Mg5SSe4 (space group I-4) by PBEsol+D3(BJ) => calculated VBM–CBM gap 2.64 eV
SrMgAl4 (space group P6/mmm), (10-10) face, 4.0 Å film by hybrid DFT (HSE06) => calculated VBM–CBM gap 0.00 eV